Computed values

According to RPBE, an isolated N adatom on Ag(111) (remark: not checked against measurements) has an adatom binding energy relative to the free atom (negative = bound) of -1.720 eV.
According to RPBE, a single Mo adatom on Cu(100) with Ir in a quarter of its top layer (remark: the same calculation in r2SCAN+rVV10 missed its lab check on metal adatoms; the adatom is metastable, as it's lower once it enters or rearranges the surface; functionals disagree on its spin; the added element's arrangement is assumed) has an adatom binding energy relative to the free atom (negative = bound) of -3.406 eV.
According to RPBE, an isolated Sb adatom on Ru(0001) (remark: not checked against measurements) has an adatom binding energy relative to the free atom (negative = bound) of -3.932 eV.
According to rev-vdW-DF2, an isolated Cu atom on a single WSe2 layer (remark: the same calculation in r2SCAN+rVV10 missed its lab check on metal adatoms) has an adatom binding energy relative to the free atom (negative = bound) of -1.009 eV.